At the PBE0-D3(BJ) level, the gas-phase reaction Al(N(CH3)2)3 → AlH(N(CH3)2)2 + CH3NCH2 shows an imaginary frequency of the transition state (magnitude) of 493 cm^-1, a C-H bond length in the transition state (breaking bond) of 1.822 angstrom, an Al-N bond length in the transition state (breaking bond) of 1.998 angstrom and an Al-H bond length in the transition state (forming bond) of 1.71 angstrom.
According to PBE0-D3(BJ), the gas-phase reaction RuCpEt(CO)2 + NH3 → RuCp(NH2)(CO)2 + C2H6 has an imaginary frequency of the transition state (absolute value) of 1109 cm^-1, a breaking N-H bond length in the transition state of 1.441 angstrom, a breaking Ru-C bond length in the transition state of 2.396 angstrom, a forming C-H bond length in the transition state of 1.291 angstrom and a forming Ru-N bond length in the transition state of 2.105 angstrom.
According to PBE0-D3(BJ), the gas-phase reaction Rh(C5Me5)(chd) + NH3 → Rh(NH2)(chd) + C5Me5H (chd: 1,3-cyclohexadiene) has an imaginary frequency of the transition state (absolute value) of 562 cm^-1, a breaking N-H bond length in the transition state of 1.490 angstrom, a breaking Rh-C bond length in the transition state of 3.085 angstrom, a forming C-H bond length in the transition state of 1.232 angstrom and a forming Rh-N bond length in the transition state of 2.062 angstrom.
At the PBE0-D3(BJ) level, the gas-phase reaction Y(OEt)3 + NH3 → Y(NH2)(OEt)2 + EtOH shows an imaginary frequency of the transition state (absolute value) of 240 cm^-1, a breaking N-H bond length in the transition state of 1.524 angstrom, a breaking Y-O bond length in the transition state of 2.309 angstrom, a forming O-H bond length in the transition state of 1.081 angstrom and a forming Y-N bond length in the transition state of 2.296 angstrom.